{"formula": "InSbS4", "sg": "I-4, No. 82", "xc": "r2SCAN+rVV10", "net moment [μB/atom]": 0.00}
{"formula": "Sr3Ag8TiNb3O13", "sg": "P-1, No. 2", "xc": "r2SCAN+rVV10", "highest plasma frequency of any direction [eV]": 3.97, "plasma frequency along a [eV]": 3.83, "plasma frequency along b [eV]": 3.84, "root-mean-square Fermi velocity [10⁵ m/s]": 7.47, "resistivity times mean free path [10⁻¹⁶ Ω m²]": 45.6, "resistivity times mean free path, along the best axis [10⁻¹⁶ Ω m²]": 27.4}
{"formula": "LiSb3Te2", "sg": "P-3m1, No. 164", "xc": "r2SCAN+rVV10", "shear modulus [GPa]": 27, "Young's modulus [GPa]": 67}
{"formula": "Y2Sc4Si6O21", "sg": "C2/m, No. 12", "xc": "DFT (r2SCAN)", "density [g/cm³]": 3.62, "energy above competing phases [meV/atom]": 7, "cohesive energy [eV/atom]": 6.85}
{"formula": "Co2Ni2ZnSi5", "sg": "P-3m1", "xc": "DFT (PBEsol)", "density [g/cm³]": 6.11, "energy above competing phases [meV/atom]": 66, "states at Fermi level [per eV per atom]": 0.25}
{"formula": "Li2VO3", "sg": "C2/m, No. 12", "xc": "r2SCAN+U", "bulk modulus [GPa]": 118}
{"formula": "Li3HTe", "sg": "Pm-3m, No. 221", "case": "temperature: 900, bands: hse06, carriers: holes, doping: 19", "xc": "AMSET without the carriers' screening of phonons (r2SCAN's bands fitted to HSE06's, with spin-orbit coupling)", "mobility of holes at 900 K by AMSET [cm²/(V s)]": 11, "mobility of holes at 900 K by AMSET along the second-best axis [cm²/(V s)]": 11, "share of polar phonons in the pure crystal's scattering of holes at 900 K [%]": 96, "rate at which polar phonons scatter holes in the pure crystal at 900 K [per ps]": 380.3, "mobility with 10¹⁹ holes per cm³ at 900 K by AMSET [cm²/(V s)]": 11, "conductivity with 10¹⁹ holes per cm³ at 900 K by AMSET [S/cm]": 17}
{"formula": "SnGe5O12", "sg": "P-31m, No. 162", "case": "bands: hse06, direction: fastest, kelvin: 300, field: 300, length: 50", "xc": "ensemble Monte Carlo (on r2SCAN's valleys corrected by HSE06)", "maximum drift velocity of electrons [10⁷ cm/s]": 2.85, "field at which electrons reach 90% of their maximum velocity [kV/cm]": 290, "field at the electrons' peak velocity [kV/cm]": 400, "fall of the electrons' velocity between the field of its maximum and twice that field [%]": 30, "drift velocity of electrons at 300 kV/cm [10⁷ cm/s]": 2.60, "mean energy of electrons at 300 kV/cm [eV]": 0.232}
{"formula": "Lu4Bi3", "sg": "I-43d, No. 220", "xc": "r2SCAN+rVV10", "volume [Å³/atom]": 27.5}
{"formula": "Ge4O3Se5", "sg": "P2", "xc": "DFT (r2SCAN)", "energy of formation [eV/atom]": -0.76}
{"formula": "Ti3ZnN", "sg": "Pm-3m, No. 221", "xc": "DFT (r2SCAN)", "spin polarisation of the current, negative for the minority spin [%]": 0.00, "lowest plasma frequency of any direction [eV]": 3.12, "highest plasma frequency of any direction [eV]": 3.12, "resistivity times mean free path [10⁻¹⁶ Ω m²]": 14.9, "resistivity times mean free path, along the best axis [10⁻¹⁶ Ω m²]": 14.9, "resistivity times mean free path, along the worst axis [10⁻¹⁶ Ω m²]": 14.9}
{"formula": "trisodium niobate", "sg": "C2/m, No. 12", "xc": "the Bethe-Salpeter equation (on r2SCAN's bands)", "binding energy of the lowest singlet exciton by the Bethe-Salpeter equation [eV]": 1.876, "height of the lowest singlet exciton above the lowest triplet [meV]": 522.1, "best-polarised oscillator strength of the first bright exciton [per nm³]": 0.5, "total oscillator strength of the first bright exciton [per nm³]": 0.15, "separation of the lowest singlet from the first that isn't dark [meV]": 102, "height of the first bright exciton above the lowest singlet [meV]": 458}
{"formula": "Mn2Mo3O8", "sg": "P63mc", "xc": "r2SCANh", "net moment [μB/atom]": 0.00}
{"formula": "Cu6AgZn6(0 0 1) surface", "sg": "I4/mmm, No. 139", "xc": "DFT (r2SCAN)", "surface energy [J/m2]": 1.15}
{"formula": "Mn7RuO16", "sg": "Cmmm, No. 65", "xc": "r2SCAN+U", "remark": "the magnetic order is undecided", "largest atomic moment [μB]": 2.57, "magnetisation [T]": 0.05, "size of the spin polarisation at Fermi level [%]": 92}
{"formula": "Tl2InAlTe4", "sg": "P4/nbm, No. 125", "xc": "r2SCAN+rVV10", "energy of formation [eV/atom]": -0.51}
{"formula": "nickel tantalate", "sg": "Pbcn, No. 60", "xc": "derived from displacements and Berry phases for the dielectric response (r2SCAN)", "mean frequency of the polar vibrations [cm⁻¹]": 118}
{"formula": "CuGeF6", "sg": "P-1, No. 2", "xc": "r2SCAN+U", "remark": "the magnetic order is undecided", "net moment [μB/atom]": 0.00}
{"formula": "Ge5S6", "sg": "C2/m, No. 12", "xc": "an independent-particle absorption spectrum (r2SCAN+D4, shifted to HSE06's gap)", "computed height of the onset of absorption above the band gap [eV]": 0.09, "birefringence at 589 nm": 0.040, "refractive index at 589 nm": 2.56}
{"formula": "NdSBr", "sg": "P21/c, No. 14", "case": "temperature: 300", "xc": "Boltzmann equation in PET-OMat, on a structure that the potential relaxed and DFT didn't", "share of the lattice thermal conductivity that is tunnelling between modes at 300 K by the Boltzmann equation in a learned potential [%]": 10.00, "share of the heat-carrying phonons' scattering that is by four-phonon collisions at 300 K by the Boltzmann equation in a learned potential [%]": 8.0, "free path beyond which half of the heat is carried at 300 K by the Boltzmann equation in a learned potential [nm]": 6.5, "lattice thermal conductivity along a at 300 K by the Boltzmann equation in a learned potential [W/(m K)]": 1.10, "lattice thermal conductivity along b at 300 K by the Boltzmann equation in a learned potential [W/(m K)]": 1.83, "lattice thermal conductivity along c at 300 K by the Boltzmann equation in a learned potential [W/(m K)]": 1.64}
{"formula": "TiGe2N4", "sg": "R-3m", "xc": "HSE06+D3", "computed least direct gap [eV]": 2.72, "density [g/cm³]": 5.43, "energy above competing phases [meV/atom]": 82}
{"formula": "ZnSb2", "sg": "P21/c, No. 14", "case": "temperature: 600, bands: hse06, carriers: holes, doping: 19", "xc": "strained cells' stresses (r2SCAN+rVV10)", "longitudinal modulus, as AMSET was given it [GPa]": 79}
{"formula": "Ca2Mg2AlON3", "sg": "P3m1, No. 156", "xc": "hybrid DFT (HSE06)", "computed least direct gap [eV]": 2.30, "density [g/cm³]": 3.07, "energy above competing phases [meV/atom]": 122}
{"formula": "TlGaTe2", "sg": "I4/mcm", "xc": "DFT (r2SCAN)", "density [g/cm³]": 6.92, "energy above competing phases [meV/atom]": -69, "cohesive energy [eV/atom]": 2.82}